Calculated properties

With PBE0-D3(BJ)//ωB97X-D3(BJ), we obtain for the gas-phase dissociative ionization e⁻ + SiMe3(dmp) → SiMe3⁺ + dmp + 2 e⁻ (dmp: 3-dimethylaminopropyl) (remark: not checked against measurements) a thermochemical reaction threshold ΔE(0 K) of 9.87 eV.
With HSE06 on r2SCAN+rVV10 geometries, we obtain for Y-doped wurtzite GaN with Y on 16.7% of cation sites ((0001) epitaxial film, -2% biaxial strain, alloy modeled by one Ga40Y8N48 SQS, polarization reversal of 48 formula units along the lowest path found without constraints) a calculated bandgap (at the transition state) of 3.01 eV.
Calculations on H adlayer on the Rh(211) surface (1.07 nm² of surface per periodic cell) with RPBE//rev-vdW-DF2 yield a mean energy of formation per adsorbate from H2(g) at 20.6 per nm² of -0.25 eV, a mean energy of formation per adsorbate from H2(g) at 22.5 per nm² of -0.21 eV and a mean energy of formation per adsorbate from H2(g) at 23.4 per nm² of -0.20 eV.
With LAK on r2SCAN geometries, we obtain for an O atom (bonded to 1 In, 1 Ga and 1 Zn at 1.85 to 2.16 Å) in amorphous InGaZnO_x (In/Ga/Zn molar ratio 4/2/3) (pristine, quenched model 5) (remark: such values missed their lab check; a learned potential made the glass) a ¹⁷O NMR quadrupolar coupling parameter C_Q of 4.32 MHz.
Calculations on the H-transfer step from adsorbed CH2CCH to the W(110) surface, CH2CCH* → CHCCH* + H* with r2SCAN+rVV10//rev-vdW-DF2 (remark: not checked against measurements) yield a ΔE_rxn (species adsorbed separately) of -0.38 eV.
With binary-encounter-Bethe (BEB) theory on Hartree-Fock orbitals with an ωB97M-V threshold, we obtain for gaseous PO2Br (name: bromodioxophosphorus) (remark: not checked against measurements) a Maxwellian electron-impact ionization rate coefficient at T_e = 2 eV of 6.8e-17 m³/s, a Maxwellian electron-impact ionization rate coefficient at T_e = 3 eV of 8.2e-16 m³/s, a Maxwellian electron-impact ionization rate coefficient at T_e = 5 eV of 7.1e-15 m³/s and a Maxwellian electron-impact ionization rate coefficient at T_e = 10 eV of 4.6e-14 m³/s.
With HSE06 + one-dimensional multiphonon theory, we obtain for the point defect Sr_Hf in monoclinic HfO2 (M_tot = 0 μ_B at q = 0, M_tot = 1 μ_B at q = -1, metastable state at q = 0) (remark: one charge is never the lowest (negative U); the host also self-traps holes; from an extrapolated curve; other routes probably dominate; such values missed their lab check badly, and real capture can be far faster) a σ_p (direct multiphonon, 300 K, q = -1) of 4e-20 cm², a σ_p (direct multiphonon, 150 K, q = -1) of 6e-23 cm², a σ_p (direct multiphonon, 450 K, q = -1) of 7e-19 cm², a direct multiphonon hole capture coefficient at 300 K for the defect in charge state -1 of 2.6e-13 cm³/s and an activation energy of the hole capture cross section near 300 K for charge state -1 of 0.21 eV.
With scalar-relativistic r2SCAN, we obtain for an isolated system of one neutral aluminum atom and one neutral mercury atom (lowest state found, impact parameter b = 0, vs. E_cm) (remark: not checked against measurements) an internuclear separation at closest approach for E = 1000 eV of 0.572 Å and an internuclear separation at closest approach for E = 3000 eV of 0.3976 Å.